Calculated properties

Calculations on Zr3GeO8 [C2/m] with PBEsol yield a bulk modulus B of 209 GPa.
With PBEsol, we obtain for O3 Sr1 Ta1 [P4/mbm] a bulk modulus B of 185 GPa.
With SOGGA, we obtain for Ba3 Cd1 O4 [Cmmm] a bulk modulus B of 67 GPa.
Calculations on Al1 N1 Y3 [Pm-3m] with PET-OMAD-S (machine-learned potential) yield a bulk modulus B of 88 GPa.
Calculations on Ba1 Cu2 S4 Si1 [I-42m] with MACE-MPA-0 (machine-learned potential) yield a bulk modulus B of 54 GPa.
Calculations on ZnHgS2 [P3m1] with PBEsol+U+D4 yield a bulk modulus B of 70 GPa.
With HSE06, we obtain for Ba2 O5 Sb2 [P2_1/c] a bulk modulus B of 38 GPa.
Calculations on Ir1 Sc1 Ti1 [P-62m] with PBEsol yield a bulk modulus B of 144 GPa.
With SOGGA, we obtain for C2 Co4 Cu1 Fe1 Sc2 [I4/mmm] a bulk modulus B of 226 GPa.
Calculations on Al3 Cu4 Ir1 [P3m1] with MACE-MPA-0 (machine-learned potential) yield a bulk modulus B of 128 GPa.
With LDA, we obtain for Li1 Nb1 Pt1 Zn1 [F-43m] a bulk modulus B of 188 GPa.
With rVV10, we obtain for Ca3 P2 Sr1 [R-3m] a bulk modulus B of 20 GPa.
Calculations on Se4 V1 Y1 [I4_1/amd] with PBEsol yield a bulk modulus B of 51 GPa.
With PET-OMAD-S (machine-learned potential), we obtain for hexagonal close-packed Pb (started as hcp) a bulk modulus B of 40 GPa. Measurements on it find a bulk modulus of 46.63 GPa (hcp, high-pressure phase, extrapolated to zero pressure, diamond anvil XRD).
With PBEsol, we obtain for Ra1 S1 Sr1 Te1 [R3m] a bulk modulus B of 39 GPa.
With PET-OMAD-S (machine-learned potential), we obtain for YLuOs4Si4 [Cmmm] a bulk modulus B of 165 GPa.
With LDA, we obtain for Cs5AuO2Se [P4/mmm] a bulk modulus B of 26 GPa.
With PET-OMat-S (machine-learned potential), we obtain for Ag3NbSeTe3 [R3m] a bulk modulus B of 42 GPa.
With HSE06, we obtain for Ni1 Ta1 [P4/nmm] a bulk modulus B of 230 GPa.
Calculations on As1 B4 P2 Sb1 [P-4m2] with PBEsol yield a bulk modulus B of 143 GPa.
With HSE06, we obtain for HfTi2S3 [P-62c] a bulk modulus B of 157 GPa.
With PBEsol, we obtain for O1 Ti1 Y3 [Pm-3m] a bulk modulus B of 71 GPa.
Calculations on Hg1 S4 Te2 Zn5 [R3] with Stillinger-Weber (force field) yield a bulk modulus B of 86 GPa.
With SevenNet-l3i5 (machine-learned potential), we obtain for Al4 Co5 Mo2 Ni1 [I4/mmm] a bulk modulus B of 210 GPa.
With PET-MAD-S 1.6 (machine-learned potential), we obtain for HfPt2Au [I4/mmm] a bulk modulus B of 183 GPa.
With r²SCAN, we obtain for In2 O1 Sc6 [Fm-3m] a bulk modulus B of 81 GPa.
With PET-OMat-S (machine-learned potential), we obtain for Ge2 Ni1 Pd2 Ru1 [P-4m2] a bulk modulus B of 156 GPa.
Calculations on BaTiWO6 [P312] with HSE06 yield a bulk modulus B of 99 GPa.
Calculations on MgCd2ZnO4 [Cm] with PBEsol yield a bulk modulus B of 116 GPa.
With rVV10, we obtain for Se1 Te5 W3 [Cm] a bulk modulus B of 41 GPa.
Calculations on As1 Nb1 Sb3 Ta3 [Cm] with PET-OMAD-S (machine-learned potential) yield a bulk modulus B of 151 GPa.
Calculations on Zn4Se3Te [Cm] with MACE-MPA-0 (machine-learned potential) yield a bulk modulus B of 52 GPa.